Relaxed structures from a DFT study of C on Ge's site at the 90° Shockley partial in Ge (Fd-3m)

They can include metastable forms and reference structures, such as a clean host or a free molecule. Learned potentials proposed many of the starting structures, and made any amorphous part.

The defect in the dipole's cell (CGe575, charge -2), relaxed in r2SCAN:
576
Lattice="19.6666 -19.7399 -0.006 21.9507 19.7399 -0.0039 0 0 16.0607" pbc="T T T"
Ge 17.188 -13.562 0.036
Ge 24.108 -13.553 0.039
Ge 19.498 -12.736 0.031
Ge 26.373 -12.675 0.034
Ge 12.458 -10.293 0.025
Ge 19.465 -10.273 -0.007
Ge 10.13 -6.053 0.046
Ge 33.211 -2.913 0.044
Ge 32.101 3.509 0.034
Ge 32.084 6.024 0.024
Ge 34.411 6.943 0.033
Ge 27.42 9.415 0.011
Ge 22.744 10.281 -0.005
Ge 29.754 10.268 0.029
Ge 15.824 12.72 0.024
Ge 22.709 12.743 0.029
Ge 18.1 13.573 0.025
Ge 25.024 13.559 0.041
Ge 21.938 -16.856 0.087
Ge 17.287 -16.024 0.07
Ge 7.799 -6.963 0.05
Ge 10.12 -3.526 0.069
Ge 5.278 -2.874 0.105
Ge 39.666 -0.41 0.14
Ge 36.933 2.868 0.072
Ge 9.038 3.032 0.117
Ge 4.54 3.732 0.095
Ge 18.001 16.023 0.067
Ge 24.922 16.022 0.079
Ge 20.275 16.863 0.076
Ge 32.629 -0.526 0.181
Ge 2.591 0.421 0.179
Ge 37.327 0.411 0.169
Ge 4.945 -0.411 0.255
Ge 9.488 0.652 0.545
Ge 11.863 0.672 1.494
Ge 16.453 -0.412 1.773
Ge 18.816 0.414 1.844
Ge 29.773 -10.21 1.947
Ge 32.073 -7.057 1.949
Ge 27.523 -6.161 1.944
Ge 20.789 -3.695 1.923
Ge 27.613 -3.724 1.925
Ge 13.731 -3.634 1.901
Ge 16.134 -2.863 1.9
Ge 23.126 -2.852 1.924
Ge 23.462 -0.406 1.902
Ge 25.848 0.407 1.874
Ge 19.099 2.869 1.901
Ge 26.057 2.856 1.907
Ge 12.305 3.055 1.868
Ge 28.469 3.528 1.94
Ge 21.433 3.706 1.917
Ge 14.617 3.765 1.885
Ge 14.673 6.207 1.926
Ge 16.975 7.009 1.948
Ge 10.119 7.115 1.944
Ge 13.666 -13.61 2.047
Ge 20.664 -13.563 2.045
Ge 15.989 -12.755 2.037
Ge 22.955 -12.729 2.041
Ge 15.97 -10.281 2.005
Ge 22.918 -10.272 2
Ge 18.299 -9.455 1.996
Ge 11.283 -9.445 2.035
Ge 25.206 -9.423 1.993
Ge 18.338 -6.988 1.959
Ge 25.231 -6.977 1.961
Ge 11.302 -6.93 2.041
Ge 20.669 -6.157 1.956
Ge 34.341 -6.199 2.022
Ge 13.66 -6.123 1.958
Ge 29.877 -2.873 1.977
Ge 28.557 6.038 2.003
Ge 21.54 6.169 1.951
Ge 30.904 6.873 2.031
Ge 23.873 6.989 1.963
Ge 30.917 9.394 2.035
Ge 16.992 9.455 1.984
Ge 23.906 9.455 1.997
Ge 12.426 10.266 1.951
Ge 19.287 10.29 1.994
Ge 26.24 10.263 2.011
Ge 19.247 12.745 2.029
Ge 26.214 12.74 2.043
Ge 21.543 13.57 2.041
Ge 18.479 -16.853 2.086
Ge 20.769 -16.021 2.087
Ge 6.588 -6.156 2.062
Ge 34.27 -3.764 2.057
Ge 6.509 -3.678 2.1
Ge 36.515 -2.881 2.072
Ge 8.828 -2.773 2.115
Ge 33.367 2.728 2.063
Ge 5.689 2.896 2.114
Ge 35.679 3.656 2.069
Ge 7.91 3.83 2.112
Ge 7.85 6.263 2.052
Ge 21.438 16.026 2.078
Ge 23.731 16.852 2.093
Ge 1.48 -0.421 2.181
Ge 36.163 -0.43 2.158
Ge 33.775 0.28 2.2
Ge 40.751 0.423 2.158
Ge 30.25 -0.41 2.263
Ge 6.053 0.442 2.288
Ge 8.434 -0.327 2.481
Ge 12.933 -0.31 3.577
Ge 15.332 0.429 3.756
Ge 28.619 -7.021 3.949
Ge 30.902 -3.916 3.928
Ge 17.281 -3.703 3.916
Ge 24.267 -3.641 3.933
Ge 19.642 -2.875 3.921
Ge 12.561 -2.763 3.899
Ge 26.599 -2.787 3.922
Ge 19.929 -0.419 3.862
Ge 27.103 -0.302 3.872
C 29.048 0.322 3.851
Ge 22.282 0.425 3.877
Ge 29.463 2.389 3.933
Ge 15.668 2.878 3.884
Ge 22.564 2.88 3.924
Ge 17.987 3.701 3.911
Ge 24.925 3.695 3.931
Ge 11.257 3.941 3.901
Ge 11.26 6.345 3.939
Ge 13.573 7.053 3.939
Ge 17.183 -13.566 4.049
Ge 19.494 -12.737 4.046
Ge 26.369 -12.686 4.048
Ge 12.436 -10.331 4.039
Ge 19.466 -10.272 4.008
Ge 26.335 -10.253 4.003
Ge 14.778 -9.475 4.007
Ge 21.778 -9.435 4.002
Ge 28.621 -9.437 3.959
Ge 14.817 -6.983 3.97
Ge 21.82 -6.969 3.968
Ge 30.928 -6.31 3.955
Ge 17.172 -6.173 3.959
Ge 24.132 -6.113 3.963
Ge 31.984 3.35 4.041
Ge 32.028 5.926 4.039
Ge 18.087 6.162 3.95
Ge 25.025 6.16 3.968
Ge 27.383 6.947 3.98
Ge 34.37 6.886 4.044
Ge 20.4 6.996 3.963
Ge 27.415 9.434 4.014
Ge 13.572 9.474 3.958
Ge 20.43 9.457 3.997
Ge 15.861 10.289 3.992
Ge 22.744 10.279 4.009
Ge 29.754 10.269 4.039
Ge 15.819 12.727 4.027
Ge 22.709 12.742 4.043
Ge 18.095 13.577 4.039
Ge 21.937 -16.859 4.102
Ge 17.277 -16.03 4.083
Ge 24.104 -13.559 4.054
Ge 7.8 -6.962 4.062
Ge 10.131 -6.052 4.059
Ge 10.122 -3.526 4.083
Ge 33.101 -2.953 4.056
Ge 5.278 -2.875 4.12
Ge 36.92 2.864 4.084
Ge 9.04 3.032 4.132
Ge 4.538 3.727 4.11
Ge 25.024 13.558 4.055
Ge 17.996 16.028 4.077
Ge 24.922 16.021 4.094
Ge 20.269 16.864 4.09
Ge 32.483 -0.557 4.191
Ge 39.609 -0.416 4.158
Ge 2.59 0.418 4.197
Ge 37.241 0.401 4.179
Ge 4.945 -0.412 4.272
Ge 9.493 0.653 4.559
Ge 30.108 -0.462 5.407
Ge 11.867 0.672 5.508
Ge 16.45 -0.412 5.792
Ge 25.769 0.422 5.832
Ge 20.779 -3.699 5.932
Ge 27.584 -3.744 5.928
Ge 13.73 -3.634 5.915
Ge 16.133 -2.864 5.917
Ge 23.113 -2.855 5.93
Ge 29.85 -2.921 5.866
Ge 23.409 -0.405 5.873
Ge 18.812 0.414 5.864
Ge 19.097 2.868 5.917
Ge 12.307 3.056 5.883
Ge 28.451 3.553 5.923
Ge 21.43 3.707 5.934
Ge 14.619 3.765 5.901
Ge 14.674 6.207 5.943
Ge 15.98 -12.762 6.049
Ge 15.964 -10.287 6.018
Ge 22.915 -10.276 6.014
Ge 29.773 -10.213 5.963
Ge 18.294 -9.46 6.009
Ge 11.282 -9.446 6.046
Ge 25.203 -9.429 6.006
Ge 32.078 -7.073 5.96
Ge 18.333 -6.993 5.972
Ge 25.224 -6.984 5.973
Ge 20.663 -6.161 5.968
Ge 27.519 -6.179 5.954
Ge 34.337 -6.194 6.024
Ge 13.659 -6.123 5.972
Ge 26.041 2.866 5.957
Ge 28.544 6.058 5.961
Ge 21.539 6.169 5.968
Ge 30.898 6.873 6.032
Ge 16.975 7.01 5.962
Ge 23.872 6.99 5.979
Ge 10.119 7.112 5.96
Ge 30.916 9.393 6.042
Ge 16.991 9.457 5.994
Ge 23.906 9.456 6.012
Ge 12.429 10.253 5.969
Ge 19.287 10.29 6.007
Ge 26.239 10.264 6.024
Ge 19.245 12.746 6.041
Ge 18.474 -16.855 6.097
Ge 20.766 -16.023 6.1
Ge 13.653 -13.618 6.06
Ge 20.661 -13.566 6.059
Ge 22.952 -12.732 6.055
Ge 11.302 -6.93 6.052
Ge 6.59 -6.157 6.074
Ge 34.261 -3.751 6.054
Ge 6.512 -3.679 6.113
Ge 36.507 -2.875 6.08
Ge 8.83 -2.773 6.129
Ge 33.341 2.726 6.074
Ge 5.691 2.895 6.128
Ge 35.665 3.646 6.076
Ge 7.911 3.829 6.128
Ge 7.85 6.262 6.067
Ge 26.215 12.74 6.057
Ge 21.542 13.57 6.054
Ge 21.436 16.027 6.091
Ge 23.729 16.851 6.108
Ge 1.468 -0.423 6.192
Ge 36.075 -0.433 6.189
Ge 40.731 0.42 6.16
Ge 33.624 0.257 6.251
Ge 6.061 0.443 6.301
Ge 8.44 -0.327 6.494
Ge 12.931 -0.31 7.593
Ge 29.195 0.332 7.646
Ge 26.827 -0.404 7.849
Ge 15.329 0.43 7.774
Ge 30.931 -6.264 7.938
Ge 30.922 -3.849 7.891
Ge 17.285 -3.698 7.931
Ge 24.216 -3.685 7.946
Ge 19.647 -2.872 7.937
Ge 26.529 -2.857 7.926
Ge 12.56 -2.763 7.914
Ge 19.937 -0.417 7.879
Ge 22.294 0.426 7.893
Ge 15.666 2.879 7.902
Ge 22.555 2.882 7.946
Ge 17.986 3.701 7.928
Ge 11.257 3.941 7.917
Ge 19.459 -10.279 8.022
Ge 26.34 -10.245 8.017
Ge 14.789 -9.458 8.022
Ge 21.77 -9.446 8.016
Ge 28.629 -9.428 7.974
Ge 14.824 -6.971 7.985
Ge 21.803 -6.985 7.982
Ge 28.629 -7.008 7.962
Ge 17.177 -6.166 7.974
Ge 24.111 -6.143 7.976
Ge 29.617 2.763 7.951
Ge 24.908 3.709 7.962
Ge 18.087 6.161 7.965
Ge 25.024 6.17 7.987
Ge 11.26 6.344 7.956
Ge 27.39 6.933 7.984
Ge 20.4 6.995 7.979
Ge 13.574 7.05 7.958
Ge 27.417 9.426 8.022
Ge 13.572 9.471 7.978
Ge 20.43 9.456 8.011
Ge 15.86 10.291 8.002
Ge 22.744 10.279 8.023
Ge 15.818 12.73 8.033
Ge 21.94 -16.858 8.113
Ge 17.275 -16.03 8.094
Ge 17.178 -13.568 8.062
Ge 24.107 -13.555 8.068
Ge 19.49 -12.742 8.059
Ge 26.372 -12.681 8.063
Ge 12.451 -10.299 8.054
Ge 7.8 -6.963 8.075
Ge 10.131 -6.053 8.072
Ge 10.122 -3.527 8.097
Ge 33.162 -2.992 8.107
Ge 5.281 -2.876 8.132
Ge 36.915 2.866 8.093
Ge 9.041 3.031 8.148
Ge 32.076 3.498 8.063
Ge 4.541 3.73 8.124
Ge 32.068 6.02 8.06
Ge 34.399 6.935 8.061
Ge 29.754 10.267 8.051
Ge 22.71 12.741 8.056
Ge 18.095 13.577 8.052
Ge 25.025 13.557 8.068
Ge 17.99 16.03 8.089
Ge 24.925 16.02 8.106
Ge 20.265 16.865 8.101
Ge 39.598 -0.414 8.162
Ge 2.6 0.42 8.197
Ge 37.222 0.403 8.182
Ge 4.951 -0.413 8.279
Ge 32.686 -0.613 8.46
Ge 9.493 0.652 8.576
Ge 11.867 0.672 9.526
Ge 30.355 -0.633 9.554
Ge 16.453 -0.412 9.807
Ge 27.592 -3.726 9.939
Ge 13.732 -3.63 9.931
Ge 29.904 -3.012 9.915
Ge 16.135 -2.862 9.932
Ge 23.397 -0.402 9.91
Ge 18.815 0.416 9.88
Ge 25.753 0.425 9.886
Ge 19.095 2.87 9.936
Ge 12.306 3.055 9.899
Ge 14.617 3.767 9.919
Ge 15.97 -10.276 10.034
Ge 22.919 -10.271 10.028
Ge 29.773 -10.209 9.98
Ge 18.299 -9.455 10.026
Ge 25.208 -9.424 10.021
Ge 18.335 -6.988 9.988
Ge 25.231 -6.979 9.987
Ge 32.07 -7.042 9.965
Ge 20.664 -6.16 9.986
Ge 27.529 -6.166 9.967
Ge 13.663 -6.117 9.988
Ge 20.778 -3.697 9.952
Ge 23.11 -2.855 9.953
Ge 26.071 2.874 9.957
Ge 28.477 3.635 9.969
Ge 21.427 3.708 9.956
Ge 28.543 6.114 10.006
Ge 14.672 6.21 9.963
Ge 21.54 6.17 9.984
Ge 16.975 7.01 9.975
Ge 23.872 6.995 9.999
Ge 10.12 7.115 9.976
Ge 16.992 9.457 10.006
Ge 23.905 9.459 10.029
Ge 12.423 10.276 9.977
Ge 19.288 10.288 10.021
Ge 26.242 10.26 10.037
Ge 18.48 -16.85 10.106
Ge 20.771 -16.019 10.111
Ge 13.669 -13.594 10.077
Ge 20.664 -13.561 10.072
Ge 15.993 -12.75 10.066
Ge 22.956 -12.728 10.068
Ge 11.288 -9.432 10.064
Ge 11.304 -6.92 10.069
Ge 6.59 -6.157 10.089
Ge 34.353 -6.225 10.052
Ge 34.291 -3.797 10.101
Ge 6.511 -3.679 10.127
Ge 36.522 -2.881 10.107
Ge 8.829 -2.773 10.144
Ge 40.758 0.426 10.148
Ge 33.377 2.769 10.106
Ge 5.69 2.896 10.143
Ge 35.696 3.672 10.096
Ge 7.91 3.831 10.143
Ge 7.851 6.264 10.082
Ge 30.907 6.906 10.06
Ge 30.92 9.416 10.063
Ge 19.247 12.744 10.054
Ge 26.216 12.737 10.07
Ge 21.544 13.569 10.066
Ge 21.439 16.025 10.1
Ge 23.734 16.849 10.118
Ge 1.485 -0.423 10.188
Ge 36.164 -0.427 10.242
Ge 6.057 0.442 10.315
Ge 33.774 0.324 10.415
Ge 8.436 -0.327 10.509
Ge 12.935 -0.31 11.611
Ge 29.348 0.3 11.746
Ge 15.335 0.428 11.791
Ge 17.285 -3.696 11.948
Ge 12.562 -2.761 11.93
Ge 26.554 -2.848 11.949
Ge 19.934 -0.416 11.9
Ge 26.92 -0.404 11.853
Ge 22.288 0.426 11.924
Ge 15.666 2.878 11.917
Ge 17.983 3.703 11.944
Ge 11.256 3.942 11.932
Ge 19.467 -10.271 12.038
Ge 26.342 -10.242 12.034
Ge 14.795 -9.45 12.038
Ge 21.777 -9.44 12.032
Ge 28.629 -9.42 11.99
Ge 14.826 -6.966 12.001
Ge 21.811 -6.979 11.997
Ge 28.633 -6.998 11.982
Ge 30.944 -6.276 11.979
Ge 17.179 -6.163 11.991
Ge 24.121 -6.137 11.992
Ge 30.954 -3.871 11.96
Ge 24.234 -3.678 11.961
Ge 19.645 -2.871 11.955
Ge 29.661 2.763 11.958
Ge 22.567 2.882 11.959
Ge 24.929 3.702 11.971
Ge 18.086 6.165 11.981
Ge 25.029 6.168 12.002
Ge 11.259 6.346 11.972
Ge 20.401 6.996 11.995
Ge 27.386 6.961 12.02
Ge 13.568 7.068 11.973
Ge 27.415 9.444 12.048
Ge 13.564 9.495 11.995
Ge 20.43 9.457 12.027
Ge 15.865 10.277 12.021
Ge 22.744 10.282 12.04
Ge 21.937 -16.856 12.129
Ge 17.296 -16.017 12.109
Ge 17.192 -13.557 12.078
Ge 24.107 -13.554 12.083
Ge 19.501 -12.733 12.074
Ge 26.372 -12.679 12.078
Ge 12.457 -10.288 12.07
Ge 7.801 -6.955 12.093
Ge 10.133 -6.048 12.09
Ge 10.122 -3.523 12.114
Ge 33.191 -2.988 12.129
Ge 5.279 -2.876 12.148
Ge 36.944 2.881 12.111
Ge 32.104 3.522 12.091
Ge 4.539 3.731 12.139
Ge 32.082 6.04 12.079
Ge 34.413 6.949 12.08
Ge 29.755 10.28 12.071
Ge 15.829 12.708 12.059
Ge 22.709 12.744 12.072
Ge 18.102 13.57 12.067
Ge 25.027 13.552 12.086
Ge 18.009 16.02 12.108
Ge 24.923 16.018 12.122
Ge 20.281 16.861 12.115
Ge 39.677 -0.411 12.163
Ge 2.591 0.42 12.212
Ge 37.348 0.428 12.186
Ge 9.039 3.033 12.163
Ge 4.945 -0.413 12.294
Ge 32.779 -0.602 12.546
Ge 9.49 0.653 12.591
Ge 11.864 0.672 13.539
Ge 30.433 -0.615 13.766
Ge 16.458 -0.411 13.828
Ge 13.733 -3.629 13.948
Ge 16.137 -2.861 13.95
Ge 23.439 -0.405 13.918
Ge 18.823 0.415 13.904
Ge 25.814 0.408 13.9
Ge 19.097 2.87 13.948
Ge 12.305 3.055 13.914
Ge 14.616 3.768 13.931
Ge 15.977 -10.268 14.05
Ge 22.922 -10.268 14.045
Ge 29.773 -10.204 13.996
Ge 18.305 -9.449 14.041
Ge 25.212 -9.418 14.038
Ge 18.34 -6.984 14.003
Ge 25.238 -6.972 14.005
Ge 32.065 -7.026 14.019
Ge 20.669 -6.156 14
Ge 27.536 -6.151 13.989
Ge 13.664 -6.116 14.004
Ge 20.787 -3.694 13.965
Ge 27.609 -3.709 13.972
Ge 29.928 -2.996 13.972
Ge 23.123 -2.854 13.967
Ge 26.088 2.861 13.967
Ge 28.496 3.61 13.982
Ge 21.43 3.706 13.966
Ge 28.553 6.096 14.019
Ge 14.672 6.211 13.971
Ge 21.541 6.169 14
Ge 16.974 7.01 13.994
Ge 23.874 6.993 14.012
Ge 10.119 7.119 13.991
Ge 16.992 9.456 14.029
Ge 23.905 9.458 14.044
Ge 12.42 10.289 14.008
Ge 19.288 10.289 14.038
Ge 18.483 -16.85 14.128
Ge 20.773 -16.018 14.13
Ge 13.685 -13.582 14.093
Ge 20.666 -13.559 14.09
Ge 16.005 -12.74 14.082
Ge 22.958 -12.725 14.085
Ge 11.29 -9.43 14.081
Ge 11.305 -6.919 14.086
Ge 6.589 -6.157 14.108
Ge 34.359 -6.233 14.066
Ge 34.3 -3.813 14.122
Ge 6.509 -3.678 14.145
Ge 36.532 -2.891 14.113
Ge 33.418 2.768 14.115
Ge 35.717 3.689 14.112
Ge 7.85 6.266 14.098
Ge 30.909 6.909 14.078
Ge 30.921 9.418 14.078
Ge 26.242 10.258 14.066
Ge 19.248 12.743 14.074
Ge 26.215 12.736 14.094
Ge 21.544 13.57 14.085
Ge 21.44 16.027 14.123
Ge 23.734 16.852 14.136
Ge 8.827 -2.773 14.16
Ge 1.489 -0.42 14.216
Ge 36.291 -0.426 14.202
Ge 40.765 0.426 14.185
Ge 5.688 2.897 14.158
Ge 7.909 3.832 14.158
Ge 6.052 0.443 14.331
Ge 33.982 0.355 14.404
Ge 8.432 -0.327 14.525
Ge 12.929 -0.31 15.624
Ge 15.328 0.43 15.803
Ge 12.559 -2.763 15.946
Ge 19.963 -0.416 15.918
Ge 26.967 -0.397 15.899
Ge 22.333 0.419 15.943
Ge 15.666 2.879 15.93
Ge 11.255 3.941 15.946
Ge 21.775 -9.441 16.048
Ge 28.632 -9.413 16.006
Ge 14.828 -6.966 16.016
Ge 21.811 -6.979 16.013
Ge 28.636 -6.99 16.001
Ge 17.182 -6.163 16.006
Ge 30.93 -6.213 16.026
Ge 24.12 -6.135 16.009
Ge 30.965 -3.788 16.042
Ge 17.291 -3.695 15.963
Ge 24.24 -3.677 15.979
Ge 19.655 -2.87 15.97
Ge 26.554 -2.834 15.978
Ge 29.424 0.268 15.965
Ge 29.669 2.742 15.979
Ge 22.567 2.877 15.968
Ge 17.985 3.702 15.958
Ge 24.921 3.698 15.968
Ge 18.087 6.163 15.996
Ge 25.03 6.161 16.014
Ge 11.259 6.344 15.985
Ge 27.398 6.917 16.048
Ge 20.399 6.997 16.009
Ge 13.572 7.055 15.984
Ge 13.57 9.477 16.005
Ge 20.43 9.457 16.043
Ge 15.863 10.285 16.042
Ge 26.344 -10.238 16.051
Ge 14.795 -9.452 16.054
